DFT results

Within B3LYP-D4/C-PCM, the third transition state in the aqueous cleavage of the Si-N bond of Si(NHSiH3)2F-NHSiH3 (a cluster model of silicon nitride) by F⁻ (3 further explicit waters, etchant at 1 mol/L, associative path; at this point: Si-F forms) is found to have a Si-N bond distance (bond to the leaving group) of 1.768 Å, a magnitude of the unstable-mode frequency of 144 cm⁻¹, a Si-F distance (forming bond) of 2.286 Å and an angle between the forming bond and the leaving-group bond of 166 °.